Computed values

PBE+D3(BJ) run on In8Se7S in P3m1 finished: cell parameter a = 4.025 Å, cell parameter along the c axis = 33.01 Å, crystal density = 5.391 g/cm3, mean distance to the closest neighbouring atom = 2.648 Å
rVV10 run on Mo2S2SeTe in P3m1, -0.5% biaxial strain in the (0001) plane finished: cell parameter a = 3.326 Å, cell parameter along the c axis = 13.11 Å, crystal density = 6.115 g/cm3, mean distance to the closest neighbouring atom = 2.518 Å, shortest bond length from Se to its first coordination sphere = 2.570 Å, longest Se–neighbour distance in the first coordination sphere = 2.570 Å
DFT (PBE) run on ScGe2SbS5, sheet finished: cell parameter a = 3.833 Å, mean distance to the closest neighbouring atom = 2.646 Å, thickness between the outermost atoms = 12.48 Å, shortest bond length from Sb to its first coordination sphere = 2.649 Å, longest Sb–neighbour distance in the first coordination sphere = 2.906 Å
DFT (PBEsol) run on CuAu-ordered InAlAs2 in P-4m2 finished: cell parameter a = 4.158 Å, cell parameter along the c axis = 5.874 Å, crystal density = 4.769 g/cm3, mean distance to the closest neighbouring atom = 2.512 Å, shortest bond length from As to its first coordination sphere = 2.477 Å, longest As–neighbour distance in the first coordination sphere = 2.617 Å
DFT (PBEsol) run on sodium manganese hydride (NaMnH3) in Pm-3m, +0.75% biaxial strain in the (111) plane (remark: not the ground state) finished: cell parameter a = 3.706 Å, crystal density = 2.641 g/cm3, mean distance to the closest neighbouring atom = 2.005 Å, shortest bond length from H to its first coordination sphere = 1.853 Å, longest H–neighbour distance in the first coordination sphere = 1.853 Å, (111) out-of-plane strain = -0.421 %
PBE+D3(BJ) run on Bi3SbTe6 in R3m finished: cell parameter a = 4.358 Å, cell parameter along the c axis = 60.32 Å, crystal density = 7.603 g/cm3, mean distance to the closest neighbouring atom = 3.084 Å
PBE+U run on cesium thallium iron fluoride (CsTl2FeF5) in P4/mbm finished: cell parameter a = 7.588 Å, cell parameter along the c axis = 6.715 Å
DFT (PBEsol) run on NbPF in Cmmm, -2.4% uniaxial strain along [010] finished: cell parameter a = 7.682 Å, unit-cell edge length b = 8.992 Å, cell parameter along the c axis = 2.731 Å, crystal density = 5.031 g/cm3, mean distance to the closest neighbouring atom = 2.256 Å, shortest bond length from Nb to its first coordination sphere = 2.162 Å
DFT (PBEsol) run on NiCu3 intermetallic in R-3m, -2% biaxial strain in the (0001) plane finished: cell parameter a = 2.445 Å, cell parameter along the c axis = 24.92 Å, crystal density = 9.624 g/cm3, mean distance to the closest neighbouring atom = 2.445 Å, shortest bond length from Ni to its first coordination sphere = 2.445 Å, longest Ni–neighbour distance in the first coordination sphere = 2.487 Å
PBE+D3(BJ) run on Ga2TeSe in P-6m2, -2.4% biaxial strain in the (0001) plane finished: cell parameter a = 3.843 Å, cell parameter along the c axis = 16.48 Å, crystal density = 5.453 g/cm3, mean distance to the closest neighbouring atom = 2.496 Å, shortest bond length from Te to its first coordination sphere = 2.616 Å, longest Te–neighbour distance in the first coordination sphere = 2.616 Å
DFT (r2SCAN) run on lithium fluoride (LiF) in Fm-3m, at 5 GPa finished: cell parameter a = 3.907 Å, crystal density = 2.889 g/cm3, mean distance to the closest neighbouring atom = 1.953 Å, shortest bond length from Li to its first coordination sphere = 1.953 Å, longest Li–neighbour distance in the first coordination sphere = 1.953 Å, change in cell volume = -5.325 %; vs expt.: LiF (cubic, Fm-3m) at ambient pressure: density 2.64 g/cm³ (298 K); LiF (sodium chloride structure, Fm-3m) at ambient pressure: a = 4.02 Å (298 K)
DFT (PBEsol) run on LaAgPb5 intermetallic in P4/mmm finished: cell parameter a = 4.997 Å, cell parameter along the c axis = 8.036 Å, crystal density = 10.62 g/cm3, mean distance to the closest neighbouring atom = 3.122 Å, shortest bond length from La to its first coordination sphere = 3.444 Å, longest La–neighbour distance in the first coordination sphere = 4.018 Å